Computed values

formula; method; remark; differential E_ads(O) at final coverage [eV]; average adsorption energy E_ads per oxygen adatom [eV]
O/Ti(0001) after exposure to 100 L of O2 at 300 K; BEEF-vdW (VASP); -; -4.21; -5.20
O adlayer formed by exposing a monolayer of Pd on Ru(0001) to 30 langmuir of O2 at 400 K; the mean of r²SCAN and BEEF-vdW; -; -0.77; -0.76
O adlayer formed by exposing a monolayer of Rh on Ru(0001) to 30 langmuir of O2 at 200 K; r²SCAN (VASP); -; -1.16; -1.86
O adlayer formed by exposing a monolayer of Rh on Ir(111) to 100 langmuir of O2 at 300 K; the mean of r²SCAN and BEEF-vdW; -; -1.51; -1.74
O adlayer formed by exposing a monolayer of Ru on Pt(111) to 300 langmuir of O2 at 600 K; the mean of r²SCAN and BEEF-vdW; -; -2.01; -2.58
O/W(110) after exposure to 10 L of O2 at 300 K; the mean of r²SCAN and BEEF-vdW; -; -3.76; -3.97
O/Ru(0001) after exposure to 3 L of O2 at 350 K; BEEF-vdW (VASP); -; -2.12; -2.44
O/Co(0001) after exposure to 50 L of O2 at 300 K; r²SCAN (VASP); -; -2.35; -2.59
O/Pt(111) after exposure to 1 L of O2 at 350 K; the mean of r²SCAN and BEEF-vdW; a saddle wasn't confirmed; -1.08; -1.08
oxygen on Ni(111), after 30 L of O2 at 400 K; r²SCAN (VASP); -; -1.40; -2.27
O/V(110) after exposure to 300 L of O2 at 600 K; BEEF-vdW (VASP); -; -2.25; -4.05
oxygen on Rh(111), after 30 L of O2 at 200 K; r²SCAN (VASP); -; -1.55; -1.94
O adlayer formed by exposing a monolayer of Pt on Ir(111) to 1000 langmuir of O2 at 400 K; the mean of r²SCAN and BEEF-vdW; -; -0.64; -0.57
O adlayer formed by exposing a monolayer of Ru on Re(0001) to 30 langmuir of O2 at 200 K; BEEF-vdW (VASP); -; -1.82; -2.18
O/Pd(111) after exposure to 1 L of O2 at 450 K; the mean of r²SCAN and BEEF-vdW; -; -1.41; -1.42
O/Os(0001) after exposure to 30 L of O2 at 400 K; PET-MAD (a learned potential); -; -2.24; -3.02
O adlayer formed by exposing a monolayer of Pd on Pt(111) to 1000 langmuir of O2 at 250 K; the mean of r²SCAN and BEEF-vdW; a saddle wasn't confirmed; -1.26; -1.26